Within DFT-PBEsol, W on Ga's site in β-Ga2O3 (space group C2/m) (octahedral Ga site, charge +3) is found to have a minimum principal value of the onsite force-constant tensor Φii of the tungsten atom of 33.8 eV/Å², an intermediate principal value of the onsite force-constant tensor Φii of the tungsten atom of 36.9 eV/Å² and a maximum principal value of the onsite force-constant tensor Φii of the tungsten atom of 42.3 eV/Å².